Q: What does r2SCAN give for an In atom (bonded to 5 O at 2.04 to 2.26 Å) in low-density a-InGaZnO4 model with ρ = 5.24 g·cm⁻³ (defect-free, melt-quenched sample 5) (remark: such values missed their lab check, which had only other elements; a learned potential made the glass)?
A: The ¹¹⁵In NMR quadrupolar coupling parameter C_Q is 269 MHz and the ηQ is 0.70.